With rSCAN, we obtain for an atomically thin sheet of WMoSeS2Te a calculated Eg (direct) of 1.789 eV.